Simulation summary

Calculations on the reaction cyclo[CH2CH2CHCHCH]* → CpH* + H* on Si/Ti-terminated C54-TiSi2(131) (axes a < b < c) with RPBE//rev-vdW-DF2 (remark: not checked against measurements) yield a reaction energy (each species adsorbed separately) of 0.25 eV.
With r2SCAN+rVV10, we obtain for oxygen vacancy near the a-Al2O3/a-InGa3Zn2O8 interface (4.9 Å into the amorphous InGa3Zn2O8 from interface 1, total charge 0, reaction: the O vacancy + H2 → 2 H on its cations) (remark: one path at one site in one model; not checked against measurements) an energy of the initial state relative to the neutral site alone and H2 in the gas of 0.19 eV, an energy of the transition state relative to the neutral site alone and H2 in the gas of 1.01 eV and an energy of the final state relative to the neutral site alone and H2 in the gas of -0.04 eV.